Calculated properties

With BEEF-vdW, we obtain for hexagonal HgZnSSe (space group P6₃mc) (remark: doubtful: the gap is so narrow that the bands may be inverted) a mean electron effective mass of 0.03 m_e.

With LDA, we obtain for rhombohedral GeBi₂Se₂Te₂ (space group R3̄m) a volume of 27.2 Å³/atom.

Calculations on monoclinic Ir₇Ni₃ (space group C2/m) (+2.25% biaxial strain in the (001) plane) with r2SCAN yield a computed band gap of 0.00 eV.

Calculations on tetragonal Mo₂IrCo (space group P4/mmm) with r2SCAN yield a bulk modulus of 302 GPa.

Calculations on triclinic C₁₈H₂₄N₂O₄ (space group P1̄) (at 2 GPa) with AK13 yield a computed band gap of 1.10 eV.

With r2SCAN, we obtain for SrBiFeSnO6 (space group R3) (remark: not the ground state; doubtful: two programs disagree under PBEsol) a mean electron effective mass of 1.97 m_e.

Calculations on orthorhombic Li₂AuTaSe₂S₂ (space group Fmm2) with r2SCAN yield a hole mass (harmonic mean over directions) of 1.103 m_e.

Calculations on tetragonal EuAgTeF (space group P4/nmm) with SevenNet-0 (machine-learned potential) yield an elastic constant C44 of 18.39 GPa, a Poisson's ratio (Hill average) of 0.354, a longitudinal speed of sound in a polycrystal of 3.195 km/s, a transverse speed of sound in a polycrystal of 1.519 km/s and an elastic Debye temperature of 180.1 K.

Calculations on YCu4Al2 (space group I4/mmm) (-2.4% biaxial strain in the (001) plane) with PET-MAD-S 1.6 (machine-learned potential) yield a volume of 14.2 Å³/atom.

Calculations on tetragonal SnGeSe₄ (space group P4̄2c) with revTPSS yield a volume of 29.4 Å³/atom.

Calculations on tetragonal Ti₅Ru₄Al (space group P4/mmm) with r²SCAN+rVV10 yield a volume of 14.6 Å³/atom.

With HSE06, we obtain for orthorhombic Sn₃GeO₈ (space group Immm) (-2.4% biaxial strain in the (001) plane) an onset of strong absorption (10 per μm) of 5.660 eV, a reflectance at 589 nm of 8.961 %, a refractive index at 589 nm of 1.855, an extinction coefficient at 589 nm of 0.000, a refractive index at 193 nm of 2.056 and an extinction coefficient at 193 nm of 0.209.